{"compound": "direct conversion of solid Sn2F4 into Sn2F4 vapor", "system": "molecules joined by long bonds, space group C2/c, 4 formula units per primitive cell", "method": "r2SCAN+rVV10//rev-vdW-DF2", "remark": "the same calculation in rev-vdW-DF2 missed its lab check on differences between like compounds", "static sublimation energy without vibrational contributions [kJ mol⁻¹]": 196.0, "enthalpy of sublimation at 298 K [kJ mol⁻¹]": 192.7}
{"compound": "bare Ru(0001) surface", "system": "reaction RuO4 → RuO3* + O* at a full inhibitor layer of 2,2,6,6-tetramethyl-3,5-heptanedione (enol) (bound by Hthd → C11H19O2* + ½ H2; 1.9 per nm²), in-plane cell area 1.57 nm², pressure of the gas 10 Pa", "method": "transition-state theory on r2SCAN+rVV10", "remark": "not checked against measurements; from a constrained structure, not a true saddle; other bonds change too; the adsorbed precursor is ionized, so this holds only at about one per cell; the inhibitors move aside, over an unknown barrier; the top may be a constrained point on the way into the layer; with estimated vibrations", "log10 of the net rate per site in s⁻¹ at 150 °C, ignoring competing reactions": 4.3, "log10 of the net rate per site in s⁻¹ at 250 °C, ignoring competing reactions": 4.3, "log10 of the net rate per site in s⁻¹ at 350 °C, ignoring competing reactions": 4.2}
{"compound": "direct conversion of solid Al2I6 into Al2I6 vapor", "system": "molecular solid crystallizing in P21/c, primitive cell containing 2 formula units", "method": "rev-vdW-DF2", "remark": "this method missed its lab check on differences between like compounds; this functional's sublimation energies depend on the pseudopotentials", "static sublimation energy without vibrational contributions [kJ mol⁻¹]": 126.4, "enthalpy of sublimation at 298 K [kJ mol⁻¹]": 121.5, "static sublimation energy without molecular relaxation [kJ mol⁻¹]": 127.4, "single-molecule energy change on optimisation in vacuo from the solid-state geometry [kJ mol⁻¹]": -1.0}
{"compound": "Co_4/ML-MoSe2 (ML = monolayer)", "system": "no reaction with the surface", "method": "HSE06+D3(BJ)//r2SCAN+rVV10", "remark": "the same calculation in r2SCAN+rVV10 missed its lab check; rests on an intact structure that is metastable against reacting with the surface; the program warned about an electronic state", "energy of the heaped or upright form less the flat-lying form [eV]": 0.23}
{"compound": "an N vacancy near the interface of pseudomorphic Al0.25Ga0.75N on GaN(0001)", "system": "6.0 Å into the Al0.25Ga0.75N from interface 1, the Ga face, (0001), of GaN against Al0.25Ga0.75N, at a site bonded to 1 Al + 3 Ga", "method": "HSE06 hybrid DFT", "remark": "one site in one model; one charge is only metastable; this method missed its lab check", "vertical charge transition level above the GaN VBM (charge -1 → 0) [eV]": 2.64, "structural relaxation energy after vertical charging, q = -1 to q = 0 [eV]": 0.78, "mass-weighted structural difference between the equilibrium geometries in charge states 0 and -1 [amu^½ Å]": 2.9}
{"compound": "EtSH adsorbed on Si(111), with one H on each top Si atom", "system": "not dissociated, surface concentration 0.87E14 cm-2", "method": "RPA+rSE@PBEsol//r2SCAN+rVV10", "remark": "not checked against measurements", "E_slab+ads − E_slab − E_ads,free [eV]": -0.25}
{"compound": "wurtzite-type GaN with calcium substituted on 12.5% and silicon on 12.5% of the cation sites", "system": "zero pressure, one Ga36Ca6Si6N48 SQS", "method": "r2SCAN meta-GGA", "remark": "not checked against measurements", "low-frequency dielectric constant for E ⊥ c, clamped cell": 10.56, "static dielectric tensor component ε33 at fixed strain": 11.20}
{"compound": "amorphous phase of In-Ga-Zn-O with 1:3:2 cation stoichiometry", "system": "O atom (bonded to 2 Ga and 1 Zn at 1.81 to 1.91 Å), quenched, defect-free, sample ID 1", "method": "r2SCAN with semicore states", "remark": "such values missed their lab check; a learned potential made the glass", "nuclear quadrupole coupling constant C_Q of ¹⁷O [MHz]": 5.06}